Formula	Space group	Case	Theory	Result
S6Sn2Ti	C2/m	atomically thin sheet, thickness of 2 layers	LDA	m_h* (harmonic average over directions) 0.303 m0
ordered Al0.25In0.75P	P-43m	-	PBEsol	m_h* (harmonic average over directions) 0.220 m0; G_VRH 35.13 GPa; Hill Young's modulus E_H 90.58 GPa; excess enthalpy over a mechanical mixture of F-43m AlP and F-43m InP 7.602 meV/atom; ν (Hill average) 0.289; empirically estimated Vickers hardness 5.305 GPa